First-principles data

Compound; Space group; System; Method; Remark; Result
Al3Ta; #139; Al_Ta–V_Ta defect complex, Al3Ti-type structure; RPBE; the same calculation in r2SCAN missed its lab check on diffusion in compounds; "Em in the basal plane 4.27 eV; activation energy for diffusion in the basal plane (formation + migration), stoichiometric crystal at 300 °C 7.46 eV; in-plane (basal) migration barrier Em (reference: lowest metastable intermediate on the path) 4.11 eV; migration energy along the c axis 5.07 eV; Q∥c (formation plus migration), stoichiometric crystal at 300 °C 8.26 eV; activation energy for c-axis migration, measured from the lowest-lying metastable configuration on the path 4.74 eV"
polar orthorhombic HfO2; #29; migration of the S_O–V_O pair, path: the lowest for long-range travel along one line, charge +2; HSE; not checked against measurements; Em 1.65 eV